Calculated properties

Pd₂Sn₃Ti₃ (P6̄2m, No. 189)
functional: r²SCAN
theoretical E_gap with SO coupling: 0.00 eV